At the HSE06 level, Ta_i in diamond cubic Si (ground-state structure at each charge state q) (remark: the spin is unsure) shows a one third of the trace of the isotropic elastic dipole tensor, Tr(P)/3, in the +1 charge state with the Fermi energy at the valence-band edge (positive if the defect expands the lattice) of 5.4 eV.